First-principles data

HSE predicts that TaNbSe4 (C2/m) has a calculated band gap of 0.00 eV.